Compound	System	Method	E_f [eV per atom]
fcc Pr	no spin	r2SCAN	0.0